Computed values

| Crystal | Space group | Functional | Result |
|---|---|---|---|
| CuSnO5As | C2/c | r2SCAN meta-GGA | field gradient Vzz (Cu) -5.32 ×10²¹ V/m²; field gradient's asymmetry (Cu) 0.68; quadrupole coupling size (Cu) 28.3 MHz; highest NQR line (Cu) 15.2 MHz; field gradient Vzz (Sn) -14.3 ×10²¹ V/m²; field gradient's asymmetry (Sn) 0.42 |
| SnLa7 | Fm-3m | r2SCAN meta-GGA | field gradient Vzz (Sn) 0.00 ×10²¹ V/m² |
| CsPaS3 | Pm-3m | r²SCAN+rVV10 | field gradient Vzz (Cs) 0.00 ×10²¹ V/m²; field gradient Vzz (Pa) 0.00 ×10²¹ V/m²; field gradient Vzz (S) -0.26 ×10²¹ V/m²; field gradient's asymmetry (S) 0.00; quadrupole coupling size (S) 0.434 MHz; highest NQR line (S) 0.217 MHz |
| HfRbCsF6 | P-31c | r2SCAN meta-GGA | field gradient Vzz (F) 2.65 ×10²¹ V/m²; field gradient's asymmetry (F) 0.09 |
| Au3Zr3Mg2 | P6_3/mcm | r2SCAN meta-GGA | field gradient Vzz (Mg) 0.13 ×10²¹ V/m²; field gradient's asymmetry (Mg) 0.00; quadrupole coupling size (Mg) 0.618 MHz; highest NQR line (Mg) 0.185 MHz; field gradient Vzz (Zr) -4.39 ×10²¹ V/m²; field gradient's asymmetry (Zr) 0.25 |
| C8H20AgBiI5N | P-1 | r²SCAN+rVV10 | field gradient Vzz (Ag) -1.86 ×10²¹ V/m²; field gradient's asymmetry (Ag) 1; field gradient Vzz (Bi) -16.6 ×10²¹ V/m²; field gradient's asymmetry (Bi) 0.09; quadrupole coupling size (Bi) 169 MHz; highest NQR line (Bi) 28.2 MHz |
| SrPdBr4 | I-4m2 | r²SCAN+rVV10 | field gradient Vzz (Sr) -1.17 ×10²¹ V/m²; field gradient's asymmetry (Sr) 0.00; quadrupole coupling size (Sr) 8.59 MHz; highest NQR line (Sr) 1.43 MHz; field gradient Vzz (Br) 36.1 ×10²¹ V/m²; field gradient's asymmetry (Br) 0.64 |
| Fe2La3Si2N3 | I4/mmm | r2SCAN meta-GGA | field gradient Vzz (Fe) -3.36 ×10²¹ V/m²; field gradient's asymmetry (Fe) 0.00; field gradient Vzz (Si) -1.40 ×10²¹ V/m²; field gradient's asymmetry (Si) 0.00 |
| Mn2Na2O3 | P4_32_12 | r²SCAN+U | field gradient Vzz (Na) -1.66 ×10²¹ V/m²; field gradient's asymmetry (Na) 0.08; quadrupole coupling size (Na) 4.17 MHz; highest NQR line (Na) 2.09 MHz; field gradient Vzz (Mn) -6.20 ×10²¹ V/m²; field gradient's asymmetry (Mn) 0.78 |
| YBa2TlS5 | Cmc2_1 | r²SCAN+rVV10 | field gradient Vzz (Tl) 35.1 ×10²¹ V/m²; field gradient's asymmetry (Tl) 0.64; field gradient Vzz (Y) -2.57 ×10²¹ V/m²; field gradient's asymmetry (Y) 0.28 |
| Mn2Nb3VO12 | Pc | r²SCAN+U | field gradient Vzz (V) 3.08 ×10²¹ V/m²; field gradient's asymmetry (V) 0.54; quadrupole coupling size (V) 3.87 MHz; highest NQR line (V) 0.805 MHz |
| silver(I) oxide (Ag2O) | Cmcm | r2SCAN meta-GGA | field gradient Vzz (O) -2.53 ×10²¹ V/m²; field gradient's asymmetry (O) 0.28; quadrupole coupling size (O) 1.57 MHz; highest NQR line (O) 0.463 MHz |